First-principles data

Q: What does r²SCAN give for InGaRu2O6 in R32?
A: The density is 7.30 g/cm³ and the cohesive energy is 4.85 eV/atom.

Task: estimate the r²SCAN result for LaMn2PN in No. 63.
Answer: largest atomic moment 3.05 μB, magnetisation 0.00 T, size of the spin polarisation at Fermi level 0.00 % and lead of parallel spins over the best other order -284 meV per magnetic atom

Q: What does r²SCAN+rVV10 give for cubic antiperovskite Ca3BiN?
A: The shear modulus is 53.4 GPa and the Young's modulus is 124 GPa.

Task: estimate the r²SCAN result for a (100) slab of Na2Se2O7 in No. 43.
Answer: surface energy 0.24 J/m2

Q: What does r²SCAN+rVV10 give for CoPt2Te4 in No. 12?
A: The volume is 22.9 Å³/atom.

Q: What does r²SCAN+rVV10 give for Ni2GaAlS5 in No. 12?
A: The calculated least direct gap is 1.03 eV.

Task: estimate the r²SCAN+U result for TiV2O6 in No. 13.
Answer: density 3.90 g/cm³ and energy above competing phases 9 meV/atom

Q: What does r²SCAN give for VW4Si3 in I4/mcm?
A: The formation energy is -0.30 eV/atom.